Relaxed structures from a DFT study of a Si vacancy near the interface of nitrided SiO2 on the polar faces of 4H-SiC

They can include metastable forms and reference structures, such as a clean host or a free molecule. Learned potentials proposed many of the starting structures, and made any amorphous part.

A periodic cell (C83H3N13O62Si121, charge +1, net moment 1 μB), relaxed in r2SCAN:
282
Lattice="11.0972 0 0 -0.4268 11.089 0 -0.4669 -0.38 26.8402" pbc="T T T"
C 7.997 0.67 0.567
C 2.071 2.077 0.7
C 3.125 7.362 0.683
C 10.109 2.971 0.797
C 1.256 4.933 0.811
C 6.329 6.555 0.753
N 5.037 1.403 0.927
N 5.504 9.572 0.888
N 7.073 3.601 0.976
N 4.205 4.327 0.962
N 9.156 5.747 0.989
N 2.573 10.329 0.965
Si -0.201 6.087 1.132
N 8.644 8.773 1.083
N 0.11 9.028 1.062
Si 4.99 7.888 1.279
Si 7.236 9.978 1.329
Si 1.828 0.421 1.44
Si 9.625 1.272 1.362
Si 6.685 1.911 1.367
Si 3.8 2.633 1.355
Si 0.772 3.283 1.425
Si 8.724 4.121 1.44
Si 5.845 4.805 1.441
Si 2.914 5.533 1.408
Si 8.082 7.077 1.429
Si 1.882 8.755 1.409
Si 4.258 10.782 1.376
C 10.113 9.07 1.734
C -0.111 6.345 3.105
C 9.694 1.125 3.229
C 3.722 2.604 3.248
C 4.992 7.784 3.197
C 10.09 9.259 3.213
C 7.139 10.028 3.224
C 1.569 0.383 3.257
C 6.723 1.86 3.254
C 0.748 3.332 3.278
C 8.826 4.083 3.298
C 5.853 4.834 3.303
C 2.876 5.577 3.271
C 7.973 7.038 3.292
C 2.013 8.542 3.259
C 4.175 10.747 3.261
Si 10.553 4.597 3.849
Si 1.582 6.809 3.848
Si 6.294 0.149 3.907
Si 3.326 0.884 3.902
Si 0.299 1.625 3.9
Si 8.405 2.367 3.912
Si 5.435 3.1 3.907
Si 2.456 3.844 3.903
Si 7.55 5.323 3.933
Si 4.577 6.074 3.901
Si 9.681 7.505 3.882
Si 6.7 8.289 3.875
Si 3.73 9.021 3.884
Si 0.725 9.74 3.901
Si 8.815 10.491 3.882
C 10.558 4.597 5.748
C 6.285 0.145 5.795
C 3.294 0.879 5.785
C 0.303 1.616 5.776
C 8.421 2.355 5.791
C 5.437 3.098 5.789
C 2.453 3.842 5.781
C 7.557 5.326 5.804
C 4.579 6.071 5.785
C 1.58 6.8 5.755
C 9.7 7.538 5.766
C 6.699 8.284 5.775
C 3.72 9.014 5.78
C 0.722 9.75 5.776
C 8.844 10.485 5.766
Si 1.583 0.381 6.407
Si 9.696 1.116 6.409
Si 6.711 1.867 6.43
Si 3.731 2.612 6.413
Si 0.739 3.354 6.392
Si 8.845 4.098 6.397
Si 5.851 4.831 6.426
Si 2.873 5.575 6.401
Si -0.118 6.313 6.399
Si 7.983 7.051 6.417
Si 4.998 7.787 6.425
Si 2.01 8.516 6.414
Si 10.121 9.259 6.418
Si 7.131 10 6.421
Si 4.149 10.734 6.425
C 1.587 0.372 8.278
C 9.694 1.109 8.277
C 6.711 1.87 8.31
C 3.734 2.61 8.286
C 0.736 3.347 8.272
C 8.838 4.096 8.268
C 5.85 4.828 8.308
C 2.878 5.571 8.28
C -0.128 6.315 8.274
C 7.989 7.05 8.305
C 4.996 7.783 8.31
C 2.008 8.515 8.31
C 10.121 9.262 8.303
C 7.131 9.999 8.306
C 4.143 10.735 8.313
Si -0.113 -0.102 8.94
Si 7.99 0.634 8.943
Si 4.999 1.375 8.946
Si 2.035 2.088 8.887
Si 10.099 2.846 8.868
Si 7.137 3.601 8.937
Si 4.145 4.336 8.947
Si 1.167 5.102 8.887
Si 9.275 5.811 8.932
Si 6.277 6.552 8.947
Si 8.416 8.775 8.947
Si 3.29 7.284 8.957
Si 0.296 8.025 8.953
Si 5.423 9.5 8.954
Si 2.432 10.24 8.957
C 2.045 2.075 10.745
C 10.09 2.841 10.715
C 1.168 5.111 10.748
C -0.107 -0.094 10.841
C 7.991 0.638 10.834
C 4.994 1.372 10.836
C 7.143 3.603 10.829
C 9.276 5.806 10.832
C 6.279 6.55 10.84
C 8.418 8.783 10.836
C 5.416 9.489 10.849
C 4.148 4.334 10.854
C 3.282 7.275 10.862
C 0.283 8.021 10.858
C 2.425 10.233 10.865
Si 0.735 3.341 11.159
Si 9.712 1.149 11.444
Si 6.703 1.879 11.448
Si 8.87 4.069 11.444
Si 7.993 7.051 11.445
Si 1.592 0.399 11.508
Si 3.705 2.606 11.467
Si 5.868 4.827 11.484
Si 2.847 5.546 11.496
Si -0.117 6.28 11.495
Si 4.988 7.756 11.501
Si 1.987 8.499 11.495
Si 10.121 9.284 11.484
Si 7.122 10.003 11.464
Si 4.142 10.731 11.47
C 0.737 3.333 12.882
C 9.728 1.174 13.34
C 6.686 1.887 13.315
C 8 7.06 13.307
C 7.113 10.012 13.348
C 3.69 2.614 13.374
C 8.904 4.053 13.362
C 5.906 4.834 13.398
C 2.827 5.507 13.433
C -0.125 6.256 13.448
C 4.97 7.726 13.421
C 1.97 8.489 13.378
C 10.114 9.314 13.392
C 4.139 10.715 13.358
C 1.594 0.42 13.496
Si 0.361 1.842 13.907
Si 8.408 2.361 13.936
Si 2.216 3.739 13.899
Si -0.371 4.386 13.911
Si 7.664 5.333 13.933
Si 3.685 8.987 13.94
Si 6.257 0.163 13.956
Si 3.335 0.891 14.014
Si 5.424 3.129 13.998
Si 9.678 7.585 13.968
Si 6.701 8.266 13.981
Si 8.806 10.557 13.955
Si 4.554 5.965 14.066
Si 1.57 6.736 14.095
Si 0.719 9.747 14.08
C 0.738 3.302 15.203
O 7.956 5.452 15.547
H 6.713 8.259 15.462
O 3.638 0.969 15.639
O 8.39 2.194 15.575
O 3.488 8.948 15.563
O 8.556 10.743 15.59
N 6.303 0.41 15.699
O 4.554 5.678 15.706
N 9.504 7.775 15.679
N 5.374 3.102 15.758
N 0.735 9.432 15.828
N 1.637 6.8 15.876
Si 7.924 0.756 16.207
Si 5.057 1.463 16.304
H 0.722 3.276 16.292
Si 2.135 8.444 16.308
Si 8.994 6.316 16.443
Si 5.012 4.491 16.743
O 10.369 5.444 16.705
Si -0.624 8.777 16.708
Si 0.616 6.259 17.195
O 6.133 5.155 17.721
O 0.031 7.689 17.736
O 7.914 0.868 17.787
O 3.916 3.926 17.843
O 8.239 6.751 17.774
O 2.589 8.434 17.836
O 9.746 9.689 17.831
O 4.905 1.512 17.921
Si 6.882 6.332 18.533
O 1.154 5.658 18.629
O 5.963 7.662 18.675
O 0.298 0.632 18.832
Si 4 2.586 18.767
O 2.521 1.985 19.004
Si 10.011 10.463 19.22
Si 7.624 0.38 19.292
O 6.039 10.326 19.338
Si 2.477 8.846 19.379
O 2.094 10.416 19.418
Si 1.728 0.73 19.594
Si 5.546 8.815 19.733
O 9.013 -0.232 19.807
O 7.426 5.796 19.954
Si 0.666 6.38 20.042
O 3.959 8.753 20.004
O 10.124 6.216 20.117
O 1.438 7.828 20.113
O 7.408 1.724 20.163
O 4.644 2.805 20.227
O -0.385 9.781 20.555
Si 8.799 5.51 20.765
O 8.929 3.882 20.895
O 6.248 8.4 21.126
O 1.396 0.843 21.194
Si 7.922 2.695 21.366
O 1.13 5.667 21.433
Si 5.135 2.607 21.748
Si 0.19 10.64 21.827
O 6.553 3.372 21.936
O 5.442 1.065 22.17
O 8.585 6.127 22.241
O 7.551 10.412 22.154
O 8.645 1.809 22.528
Si 6.582 9.171 22.485
O 10.503 -0.006 22.779
O 3.981 3.111 22.752
O 1.234 9.865 22.803
Si 8.949 0.287 22.997
Si 1.284 5.788 23.029
O 5.255 9.756 23.198
O 2.377 6.91 23.435
Si 5.252 0.186 23.511
Si 7.734 6.609 23.505
O 7.317 8.156 23.464
O 1.819 4.367 23.557
O 6.398 5.703 23.687
O 3.688 0.209 23.836
O -0.047 6.162 23.87
Si 3.177 3.655 24.026
Si 2.021 10.329 24.142
O 8.608 -0.067 24.569
O 6.101 0.742 24.803
O 4.187 4.67 24.787
Si 5.292 5.847 24.842
O 8.648 6.551 24.824
O 4.575 7.302 24.77
Si 2.978 7.516 24.796
O 2.572 9.052 24.941
O 1.51 0.089 25.147
O 2.628 2.519 25.051
Si 10.07 5.903 25.127
O -0.086 2.053 25.251
O 9.849 4.309 25.283
O 8.207 2.26 25.376
Si 7.569 0.756 25.507
Si 1.427 1.618 25.66
Si 9.675 2.807 25.791
O 2.437 6.725 26.121
O 6.125 5.838 26.225
O -0.482 6.518 26.534
H 0.889 4.496 26.563

A periodic cell (C83H3N13O62Si121, charge +1, net moment 1 μB), relaxed in r2SCAN:
282
Lattice="11.0972 0 0 -0.4268 11.089 0 -0.4669 -0.38 26.8402" pbc="T T T"
C 7.968 0.619 0.561
C 2.03 2.043 0.695
C 1.214 4.932 0.747
C 6.207 6.435 0.748
C 3.13 7.317 0.693
C 10.099 2.843 0.794
N 5.002 1.376 0.93
N 4.144 4.266 0.949
N 9.08 5.692 0.948
N 8.112 8.628 0.894
N 5.344 9.56 0.872
N 7.037 3.548 0.961
Si 10.834 6.12 1.004
N 2.515 10.315 0.974
O 0.338 8.774 1.132
N 10.612 10.895 1.134
Si 4.955 7.843 1.273
Si 7.038 9.955 1.252
Si 1.688 0.382 1.408
Si 9.676 1.087 1.378
Si 6.664 1.867 1.358
Si 3.748 2.586 1.357
Si 0.743 3.271 1.401
Si 8.702 4.045 1.416
Si 5.782 4.726 1.423
Si 2.881 5.492 1.391
Si 7.923 6.961 1.366
Si 4.171 10.785 1.389
Si 2.043 8.704 1.451
C 10.611 9.665 1.735
C -0.107 6.342 3.043
C 10.152 9.349 3.096
C 9.676 1.15 3.246
C 6.717 1.851 3.248
C 7.984 7.065 3.24
C 4.992 7.774 3.189
C 7.145 10.012 3.183
C 1.621 0.419 3.28
C 3.721 2.603 3.252
C 0.744 3.341 3.26
C 8.821 4.076 3.274
C 5.849 4.825 3.285
C 2.87 5.569 3.252
C 2.043 8.547 3.283
C 4.168 10.749 3.274
Si 10.548 4.606 3.814
Si 1.578 6.801 3.826
Si 9.729 7.551 3.752
Si 6.704 8.292 3.847
Si 8.828 10.524 3.846
Si 6.294 0.147 3.894
Si 3.327 0.898 3.925
Si 0.304 1.632 3.899
Si 8.402 2.365 3.909
Si 5.433 3.093 3.901
Si 2.452 3.84 3.894
Si 7.557 5.322 3.897
Si 4.575 6.063 3.886
Si 3.756 9.024 3.904
Si 0.81 9.8 3.932
C 10.557 4.607 5.723
C 1.583 6.802 5.736
C 9.711 7.563 5.683
C 8.847 10.486 5.737
C 6.293 0.144 5.786
C 3.307 0.888 5.802
C 0.306 1.626 5.775
C 8.419 2.363 5.786
C 5.441 3.101 5.783
C 2.454 3.845 5.774
C 7.562 5.337 5.773
C 4.58 6.071 5.771
C 6.702 8.287 5.75
C 3.73 9.017 5.789
C 0.734 9.761 5.784
Si 1.593 0.401 6.412
Si 9.696 1.122 6.394
Si 6.716 1.871 6.423
Si 3.736 2.619 6.415
Si 0.737 3.366 6.381
Si 8.847 4.105 6.379
Si 5.857 4.836 6.409
Si 2.874 5.576 6.39
Si -0.123 6.327 6.362
Si 7.999 7.063 6.375
Si 5.007 7.786 6.418
Si 2.021 8.513 6.411
Si 10.121 9.263 6.391
Si 7.138 10 6.405
Si 4.158 10.741 6.43
C -0.129 6.325 8.248
C 1.591 0.377 8.279
C 9.696 1.111 8.265
C 6.712 1.872 8.303
C 3.739 2.619 8.286
C 0.737 3.356 8.263
C 8.84 4.104 8.253
C 5.857 4.834 8.294
C 2.88 5.577 8.271
C 7.999 7.057 8.276
C 5.004 7.785 8.302
C 2.012 8.519 8.304
C 10.125 9.265 8.282
C 7.136 10.001 8.292
C 4.149 10.738 8.314
Si -0.112 -0.099 8.93
Si 7.992 0.637 8.933
Si 5.003 1.38 8.944
Si 2.038 2.097 8.883
Si 10.1 2.85 8.856
Si 7.141 3.606 8.926
Si 4.15 4.344 8.941
Si 1.166 5.111 8.874
Si 9.279 5.817 8.915
Si 6.287 6.557 8.933
Si 0.298 8.029 8.94
Si 8.421 8.778 8.932
Si 5.43 9.502 8.948
Si 3.296 7.287 8.951
Si 2.437 10.244 8.954
C 2.048 2.079 10.741
C 10.092 2.844 10.704
C 1.17 5.118 10.738
C -0.105 -0.093 10.833
C 7.993 0.64 10.826
C 4.997 1.375 10.833
C 7.146 3.607 10.82
C 4.152 4.341 10.85
C 9.28 5.81 10.82
C 6.286 6.554 10.829
C 0.286 8.025 10.849
C 8.422 8.785 10.825
C 5.421 9.491 10.844
C 3.286 7.279 10.857
C 2.428 10.235 10.862
Si 0.736 3.346 11.15
Si 9.714 1.151 11.435
Si 6.706 1.882 11.443
Si 8.872 4.073 11.435
Si 7.999 7.054 11.438
Si 1.593 0.402 11.502
Si 3.709 2.611 11.463
Si 5.873 4.831 11.478
Si 2.849 5.551 11.493
Si -0.114 6.285 11.489
Si 4.993 7.758 11.495
Si 1.989 8.501 11.493
Si 10.124 9.285 11.479
Si 7.127 10.005 11.456
Si 4.146 10.733 11.466
C 0.739 3.337 12.874
C 9.731 1.176 13.333
C 6.689 1.89 13.31
C 8.004 7.061 13.303
C 7.116 10.014 13.341
C 3.693 2.617 13.371
C 8.907 4.055 13.354
C 5.91 4.837 13.394
C 2.83 5.51 13.436
C -0.122 6.258 13.447
C 4.973 7.727 13.418
C 1.971 8.488 13.379
C 10.116 9.314 13.39
C 4.141 10.716 13.355
C 1.595 0.421 13.492
Si 6.26 0.165 13.95
Si 0.363 1.845 13.899
Si 8.411 2.363 13.931
Si 2.217 3.741 13.895
Si -0.37 4.388 13.905
Si 7.669 5.335 13.931
Si 3.686 8.987 13.941
Si 3.338 0.893 14.009
Si 5.428 3.133 13.996
Si 9.679 7.584 13.97
Si 6.705 8.269 13.976
Si 8.809 10.559 13.95
Si 4.56 5.966 14.067
Si 1.571 6.735 14.106
Si 0.721 9.747 14.081
C 0.738 3.303 15.196
O 7.964 5.448 15.546
H 6.718 8.263 15.456
O 3.64 0.973 15.633
O 8.393 2.194 15.571
O 3.485 8.945 15.566
O 8.558 10.745 15.585
N 6.305 0.412 15.693
O 4.572 5.682 15.71
N 9.504 7.767 15.685
N 5.381 3.105 15.758
N 0.734 9.43 15.829
N 1.637 6.797 15.894
Si 7.925 0.758 16.205
Si 5.06 1.465 16.299
H 0.721 3.276 16.285
Si 2.134 8.444 16.318
Si 8.999 6.306 16.453
O 10.377 5.443 16.724
Si -0.626 8.776 16.71
Si 5.023 4.494 16.751
Si 0.617 6.262 17.228
O 6.134 5.153 17.748
O 0.032 7.699 17.749
O 7.906 0.867 17.786
O 3.919 3.923 17.841
O 8.248 6.724 17.792
O 2.585 8.442 17.848
O 9.729 9.687 17.827
O 4.906 1.508 17.916
Si 6.889 6.33 18.561
O 1.131 5.672 18.681
O 5.981 7.67 18.681
O 0.321 0.612 18.813
Si 4.005 2.581 18.765
O 2.527 1.981 19.01
Si 10.014 10.463 19.212
Si 7.629 0.391 19.299
Si 2.488 8.843 19.397
O 6.053 10.327 19.363
O 2.115 10.415 19.449
Si 1.736 0.723 19.598
Si 5.561 8.813 19.75
O 9.029 -0.202 19.808
O 7.415 5.83 20.007
O 3.974 8.742 20.013
O 10.086 6.255 20.119
Si 0.63 6.405 20.091
O 1.45 7.828 20.142
O 7.413 1.741 20.163
O 4.656 2.797 20.221
O -0.388 9.773 20.547
Si 8.792 5.535 20.812
O 8.914 3.904 20.923
O 6.26 8.384 21.142
O 1.378 0.842 21.193
Si 7.917 2.703 21.38
O 0.995 5.728 21.535
Si 5.13 2.59 21.747
Si 0.18 10.632 21.822
O 6.54 3.365 21.955
O 7.547 10.412 22.148
O 5.45 1.047 22.161
O 8.648 6.127 22.315
O 8.645 1.807 22.531
Si 6.6 9.159 22.498
O 3.954 3.079 22.733
O 10.495 -0.02 22.779
O 1.227 9.852 22.793
Si 8.944 0.283 22.998
Si 1.236 5.8 23.126
O 5.264 9.735 23.206
Si 5.25 0.168 23.501
O 2.371 6.906 23.451
O 7.363 8.169 23.486
O 1.801 4.356 23.555
Si 7.799 6.627 23.582
O 6.452 5.722 23.721
O 3.682 0.203 23.804
Si 3.159 3.636 24.009
O 0.01 6.169 24.131
Si 2.019 10.327 24.127
O 8.597 -0.084 24.566
O 4.185 4.658 24.742
O 6.085 0.722 24.801
Si 5.293 5.827 24.826
O 4.569 7.282 24.792
Si 2.975 7.521 24.804
O 8.687 6.61 24.935
O 2.588 9.061 24.932
O 2.62 2.507 25.049
O 1.504 0.081 25.131
O -0.093 2.055 25.215
O 9.784 4.291 25.348
O 8.185 2.234 25.37
Si 10.068 5.9 25.367
Si 7.55 0.731 25.51
Si 1.412 1.607 25.652
Si 9.658 2.76 25.799
O 2.379 6.752 26.125
O 6.097 5.79 26.223
H 0.907 4.453 26.507

A periodic cell (C83H3N13O62Si121, charge +2), relaxed in r2SCAN:
282
Lattice="11.0972 0 0 -0.4268 11.089 0 -0.4669 -0.38 26.8402" pbc="T T T"
C 7.946 0.719 0.546
C 3.279 7.25 0.638
C 1.988 1.961 0.705
C 6.393 6.545 0.737
C 10.114 2.884 0.784
C 1.262 4.914 0.803
N 5.005 1.384 0.91
N 5.453 9.577 0.86
N 7.072 3.598 0.961
N 4.202 4.267 0.955
N 9.189 5.743 1
N 2.49 10.248 0.955
N 8.622 8.965 1.105
N 10.377 10.76 1.096
Si -0.172 6.085 1.185
Si 9.645 1.129 1.327
Si 5.083 7.863 1.274
Si 7.129 10.083 1.283
Si 1.549 0.263 1.424
Si 6.664 1.915 1.351
Si 3.742 2.568 1.353
Si 0.759 3.242 1.414
Si 8.737 4.084 1.426
Si 5.847 4.777 1.435
Si 2.943 5.459 1.402
Si 4.206 10.798 1.359
Si 8.117 7.07 1.456
Si 2.341 8.628 1.472
C 9.768 9.601 1.686
C -0.102 6.342 3.11
C 10.124 9.258 3.084
C 9.665 1.143 3.22
C 6.704 1.865 3.239
C 3.706 2.592 3.242
C 5 7.779 3.183
C 1.996 8.509 3.236
C 7.12 10.042 3.194
C 4.15 10.745 3.24
C 1.578 0.384 3.266
C 0.74 3.327 3.27
C 8.821 4.083 3.283
C 5.851 4.832 3.291
C 2.882 5.563 3.258
C 7.977 7.056 3.284
Si 9.694 7.53 3.839
Si 6.272 0.163 3.9
Si 3.293 0.883 3.902
Si 0.285 1.619 3.899
Si 8.393 2.369 3.908
Si 5.419 3.097 3.901
Si 2.447 3.828 3.902
Si 10.545 4.582 3.852
Si 7.551 5.32 3.924
Si 4.58 6.062 3.899
Si 1.583 6.769 3.856
Si 6.702 8.302 3.871
Si 3.76 9.03 3.893
Si 0.721 9.769 3.869
Si 8.783 10.543 3.882
C 10.55 4.595 5.741
C 1.58 6.792 5.746
C 9.7 7.548 5.729
C 0.714 9.738 5.744
C 6.273 0.145 5.783
C 3.288 0.878 5.78
C 0.294 1.615 5.77
C 8.408 2.357 5.783
C 5.428 3.099 5.78
C 2.446 3.839 5.775
C 7.553 5.329 5.789
C 4.575 6.069 5.776
C 6.693 8.287 5.761
C 3.71 9.011 5.771
C 8.837 10.48 5.752
Si 1.577 0.378 6.399
Si 9.689 1.123 6.405
Si 6.702 1.871 6.428
Si 3.724 2.609 6.414
Si 0.732 3.352 6.392
Si 8.836 4.097 6.396
Si 5.848 4.829 6.423
Si 2.871 5.567 6.403
Si -0.127 6.313 6.388
Si 7.984 7.054 6.404
Si 4.995 7.781 6.423
Si 1.999 8.509 6.409
Si 10.117 9.254 6.407
Si 7.118 10 6.418
Si 4.138 10.741 6.427
C 1.58 0.366 8.266
C 9.686 1.107 8.268
C 6.703 1.869 8.303
C 3.729 2.61 8.281
C 0.73 3.346 8.265
C 8.831 4.097 8.261
C 5.846 4.828 8.3
C 2.873 5.569 8.274
C -0.135 6.316 8.26
C 7.986 7.051 8.29
C 4.991 7.783 8.3
C 2.002 8.514 8.298
C 10.117 9.261 8.288
C 7.126 9.999 8.295
C 4.137 10.732 8.306
Si -0.119 -0.103 8.936
Si 7.983 0.635 8.941
Si 4.993 1.374 8.946
Si 2.029 2.086 8.884
Si 10.092 2.845 8.865
Si 7.131 3.6 8.936
Si 4.141 4.334 8.948
Si 1.16 5.102 8.884
Si 9.27 5.811 8.929
Si 6.274 6.551 8.943
Si 0.29 8.024 8.948
Si 8.411 8.775 8.941
Si 3.285 7.283 8.955
Si 5.418 9.499 8.952
Si 2.426 10.238 8.955
C 2.04 2.072 10.739
C 10.085 2.84 10.708
C 1.163 5.112 10.741
C -0.112 -0.096 10.833
C 7.985 0.637 10.828
C 4.989 1.371 10.831
C 7.138 3.603 10.823
C 9.272 5.806 10.825
C 6.276 6.55 10.832
C 8.414 8.782 10.827
C 5.412 9.488 10.843
C 4.144 4.334 10.85
C 3.277 7.275 10.855
C 0.278 8.021 10.851
C 2.421 10.231 10.859
Si 0.73 3.339 11.155
Si 9.708 1.147 11.442
Si 6.698 1.878 11.448
Si 8.865 4.069 11.443
Si 7.99 7.051 11.444
Si 1.587 0.398 11.507
Si 3.701 2.605 11.468
Si 5.864 4.827 11.484
Si 2.842 5.545 11.497
Si -0.121 6.28 11.495
Si 4.985 7.755 11.499
Si 1.982 8.498 11.495
Si 10.117 9.282 11.484
Si 7.118 10.003 11.462
Si 4.137 10.73 11.469
C 0.734 3.332 12.877
C 9.724 1.173 13.335
C 6.682 1.888 13.312
C 7.997 7.06 13.304
C 7.109 10.012 13.343
C 3.687 2.614 13.372
C 8.901 4.053 13.357
C 5.904 4.835 13.395
C 2.825 5.507 13.434
C -0.128 6.256 13.447
C 4.967 7.726 13.416
C 1.965 8.487 13.375
C 10.11 9.312 13.39
C 4.135 10.715 13.355
C 1.59 0.418 13.492
Si 0.357 1.841 13.904
Si 8.405 2.361 13.934
Si 2.212 3.738 13.898
Si -0.375 4.385 13.909
Si 7.663 5.333 13.935
Si 3.681 8.986 13.939
Si 6.254 0.163 13.956
Si 3.332 0.891 14.014
Si 5.421 3.131 14
Si 9.674 7.583 13.972
Si 6.697 8.266 13.979
Si 8.803 10.556 13.953
Si 4.553 5.966 14.068
Si 1.566 6.734 14.101
Si 0.716 9.745 14.082
C 0.733 3.3 15.199
O 7.959 5.45 15.547
H 6.709 8.26 15.459
O 3.637 0.973 15.636
O 8.389 2.193 15.571
O 3.484 8.946 15.561
O 8.553 10.742 15.586
N 6.3 0.413 15.697
O 4.565 5.685 15.708
N 9.502 7.77 15.684
N 5.375 3.108 15.76
N 0.733 9.429 15.827
N 1.636 6.798 15.881
Si 7.922 0.756 16.206
Si 5.055 1.468 16.305
H 0.716 3.274 16.288
Si 2.134 8.443 16.312
Si 8.995 6.309 16.452
O 10.374 5.442 16.716
Si -0.626 8.776 16.712
Si 5.018 4.499 16.751
Si 0.619 6.259 17.21
O 6.13 5.161 17.745
O 0.034 7.692 17.742
O 7.913 0.867 17.786
O 3.912 3.932 17.841
O 8.244 6.736 17.788
O 2.591 8.433 17.84
O 9.742 9.69 17.833
O 4.902 1.518 17.923
Si 6.886 6.338 18.555
O 1.155 5.665 18.651
O 5.976 7.674 18.694
O 0.298 0.632 18.837
Si 3.996 2.593 18.766
O 2.52 1.989 19.009
Si 10.008 10.465 19.221
Si 7.626 0.387 19.293
Si 2.482 8.849 19.383
O 6.04 10.335 19.355
O 2.094 10.417 19.42
Si 1.729 0.731 19.595
Si 5.549 8.826 19.749
O 9.014 -0.224 19.813
O 7.428 5.834 19.995
O 3.962 8.759 20.013
O 10.123 6.233 20.114
Si 0.664 6.393 20.06
O 1.45 7.831 20.13
O 7.411 1.736 20.159
O 4.636 2.822 20.23
O -0.39 9.778 20.558
Si 8.811 5.529 20.781
O 8.923 3.9 20.901
O 1.399 0.838 21.199
O 6.238 8.415 21.153
Si 7.923 2.705 21.362
O 1.084 5.697 21.486
Si 5.133 2.6 21.742
Si 0.194 10.634 21.824
O 6.55 3.362 21.95
O 5.434 1.047 22.139
O 7.566 10.42 22.172
O 8.665 6.132 22.281
O 8.665 1.823 22.517
Si 6.599 9.18 22.505
O 10.518 -0.013 22.796
O 3.985 3.082 22.773
O 1.246 9.849 22.795
Si 8.967 0.305 22.996
Si 1.317 5.808 23.068
O 5.288 9.77 23.253
O 2.458 6.905 23.417
Si 5.259 0.205 23.501
Si 7.807 6.628 23.533
O 7.348 8.161 23.476
O 1.847 4.381 23.59
O 6.491 5.688 23.716
O 3.695 0.215 23.84
Si 3.197 3.642 24.048
O 0.063 6.229 24.02
Si 2.034 10.324 24.126
O 8.612 -0.008 24.579
O 6.098 0.824 24.777
O 4.236 4.657 24.789
Si 5.349 5.826 24.831
O 4.65 7.295 24.77
Si 3.057 7.527 24.764
O 8.717 6.622 24.873
O 2.612 9.05 24.929
O 1.506 0.075 25.129
O 2.632 2.522 25.096
O -0.077 2.095 25.202
Si 10.134 5.996 25.238
O 8.217 2.342 25.353
O 9.918 4.396 25.436
Si 7.561 0.838 25.479
Si 1.412 1.601 25.652
Si 9.7 2.841 25.791
O 2.521 6.717 26.102
O 6.178 5.824 26.226
H 0.885 4.489 26.554
O -0.468 6.695 26.689
